Calculated properties

When Ag2CuSiS2Se2 (C2) is calculated with vdW-DF3-opt2, the theoretical band gap E_g is 0.00 eV.
We ran TPSS on Ru9Co (P-6m2) and found that its theoretical band gap E_g is 0.00 eV.
When monoclinic TiMo2HfO8 (P2/m, #10) is calculated with DFT-LDA, the theoretical band gap E_g is 0.00 eV.
When tetragonal WO3 (P4/nmm, #129) ([001], [100] shear strain component = +2.25%) is calculated with HSE, the theoretical band gap E_g is 1.72 eV. In the lab, WO3 (P21/c) shows a band gap of 2.7 eV (n-type).
We ran rev-vdW-DF2 on h-BN (P63/mmc, #194) (under uniaxial strain of -2.4% in the [1-100] direction) and found that its theoretical band gap E_g is 3.53 eV. As measured, unstrained BN (hexagonal, P63/mmc) has a band gap of 5.97 eV (bulk).
We ran GGA-PBEsol on monoclinic OsKRbO2F4 (Cm, #8) and found that its theoretical band gap E_g is 1.16 eV.
We ran DFT-LDA on Si3C2Ge (Cm) (-0.75% biaxial strain in the (001) plane) and found that its theoretical band gap E_g is 0.00 eV.
When monoclinic Zn2K2Rb2SiGe (Cm, #8) is calculated with GGA-PBEsol, the theoretical band gap E_g is 0.39 eV.